DFT results

hydroxylated anatase TiO2(001), with 4.7 terminal OH per nm², etch step HF(g) → F (on 1 Ti) + H (on 1 O) (HF splitting its H-F bond, starting over Ti and O), 1.28 nm² cell by ωB97M-V//r²SCAN+rVV10 (remark: not checked against measurements; other bonds change too) → overall reaction energy of the same dissociative step from non-interacting reactants to the most stable final state found (which may not be bonded as written) -0.81 eV
bare In0.5Ga0.5As(110), etch step *InCl2 + Cl2(g) → *InCl2-Cl + Cl (on 1 As and 1 In) (Cl2 splitting its Cl-Cl bond; once the site has reacted with 2 Cl2), 1.46 nm² cell by RPBE//r²SCAN+rVV10 (remark: not checked against measurements; the alloy is an ordered stand-in) → overall reaction energy of the same dissociative step from non-interacting reactants to the most stable final state found (which may not be bonded as written) -1.83 eV
amorphous InGaZnO4 slab with an areal density of 6.9 OH per nm², etch step HBr(g) → Br (on 1 Ga) + H (on 1 O) (HBr splitting its H-Br bond, starting over Zn and O), 1.16 nm² cell by ωB97M-V//r²SCAN+rVV10 (remark: not checked against measurements; one patch of a glass that a learned potential made; other bonds change too; the surface is metastable, as it has a lower form) → overall reaction energy of the same dissociative step from non-interacting reactants to the most stable final state found (which may not be bonded as written) -1.95 eV
amorphous HfO2 with 6.7 OH per nm², etch step HF(g) → F (on 1 Hf) + H (on 1 O) (HF splitting its H-F bond, starting over Hf and O), 1.19 nm² cell by ωB97M-V//r²SCAN+rVV10 (remark: not checked against measurements; one patch of a glass that a learned potential made; other bonds change too) → overall reaction energy of the same dissociative step from non-interacting reactants to the most stable final state found (which may not be bonded as written) -1.06 eV